DFT results

We ran PBEsol on r2SCAN+rVV10 geometries on rutile TiO2 with 1 Y for Ti and 1 P for Ti in 16 formula units (lowest arrangement found, stress-free, space group P1, the ideal rutile cell's axes a ≤ b) (remark: not checked against measurements; the rutile cell can't hold a distortion that may lower it) and found that its mean Born effective charge of P along a is 4.34 e, its mean Born effective charge of P along b is 3.99 e, its mean Born effective charge of P along c is 4.26 e, its mean Born effective charge of O along a is -2.72 e, its mean Born effective charge of O along b is -2.75 e and its mean Born effective charge of O along c is -3.36 e.